Calculations on nitrogen substituted on the oxygen site at the 180° domain wall on (010) in ferroelectric Pca2_1 HfO2 (with the tetragonal pattern kept and the polar layers in register, at -1% biaxial strain across the polar axis, charge -1, defect at (0.25, 0.75, 0.25) of the non-polar parent's cell, 3-fold O site, one defect per 53 Å² of wall, wall moving with oxygen staying in its cation tetrahedron) with PBEsol on r2SCAN+rVV10 geometries (remark: not checked against measurements; the wall slides freely from some places; uncorrected for its images' field, which can attract the wall) yield an overall barrier to wall passage through the defect, lower-barrier direction of 0.475 eV and an overall migration barrier of the domain wall past the defect in the harder direction of 0.476 eV.
Calculations on the reaction Ru(EtCp)(dmpd) → Ru(EtCp)* + dmpd* (Ru(EtCp)(dmpd) = (2,4-dimethylpentadienyl)(ethylcyclopentadienyl)ruthenium) at a full inhibitor layer of butanal (bound by butanal → C4H7O* + ½ H2; 5.6 per nm²) on bare TiN(100) (1.78 nm² cell, gas at 10 Pa) with transition-state theory on rev-vdW-DF2//r2SCAN+rVV10 (remark: not checked against measurements; a surface atom is drawn up, over an unknown barrier; from a constrained structure, not a true saddle; the inhibitors move aside, over an unknown barrier; with estimated vibrations) yield a log10 of the forward rate constant from the adsorbed state (s⁻¹) at 250 °C of -62.6.
With ωB97X-D3(BJ), we obtain for gaseous Y(EtCp)⁺ (doublet, rearranged, cation of: (ethylcyclopentadienyl)yttrium) a ZPE of 3.850 eV.
Calculations on (cyclopentadienyl)tris(dimethylamido)hafnium adsorbed on a full inhibitor layer of pivalic acid (bound by tBuCOOH + OH* → C5H9O2* + H2O; 2.8 per nm²) on amorphous SiO2 surface with an OH density of 4.1 nm⁻² (surface cell area 1.45 nm²) with r2SCAN+rVV10 (remark: not checked against measurements; one patch of a glass that a learned potential made; the slab has a lower form) yield an adsorption energy for molecular (undissociated) adsorption, negative if favourable of -0.89 eV.
Calculations on the initial uptake of (cyclopentadienyl)tris(dimethylamido)hafnium after the inhibitor benzenethiol (100 Pa; a full layer wherever it stays) on bare W(110) versus amorphous SiO2 with 4.1 OH per nm² (precursor at 10 Pa) with transition-state theory on rev-vdW-DF2//r2SCAN+rVV10 (no better than guessing on published processes) (remark: this method missed its lab check on sticking probabilities; first steps on ideal surfaces, not a film's selectivity; one patch of a glass that a learned potential made; the slab has a lower form; this approach missed its lab check on selectivity; uptake on W(110) is rough) yield a lg of the substrate-to-substrate uptake rate ratio, W(110) divided by SiO2, T = 150 °C of -7.7, a lg of the substrate-to-substrate uptake rate ratio, W(110) divided by SiO2, T = 250 °C of -8.3 and a lg of the substrate-to-substrate uptake rate ratio, W(110) divided by SiO2, T = 350 °C of -8.7.
With PW6B95-D3(BJ)//ωB97X-D3(BJ), we obtain for the product complex (PC) for the ligand exchange PtF6(g) + BH3(g) → PtHF5(g) + BH2F(g) (triplet multiplicity) (remark: not checked against measurements; strong spin-orbit coupling is left out) a H − H(separated reactants) at 298 K of -296.1 kJ/mol.
With r2SCAN, we obtain for a vacancy of O next to interstitial H in monoclinic ZrO2 [P21/c] (charge +1, at a 3-fold site of O, C1 symmetry, atom: the defect's H, with 3 Zr and 2 O as neighbours) (remark: the H fills the vacancy) an Einstein frequency along the stiffest axis (all other atoms fixed) of 1306 cm^-1, a single-atom vibrational frequency along the axis of intermediate stiffness with all other atoms frozen of 1067 cm^-1 and an Einstein wavenumber along the softest principal axis (all other atoms fixed) of 725 cm^-1.
Calculations on [Ga(C5H7O2)(OH)(H2O)3]+ in aqueous media (octahedral, singlet, ligand bound by 2 carbonyl O; ligand, in any protonation state: acetylacetonate) with B3LYP-D4/C-PCM with no outer waters yield a shortest bond length from Ga to the ligand's carbonyl O of 1.946 Å, a longest bond length from Ga to the ligand's carbonyl O of 1.958 Å, a bond length R(Ga–OH) of 1.858 Å, a shortest Ga–O(water) distance of 2.087 Å and a maximum Ga–O(water) bond length of 2.104 Å.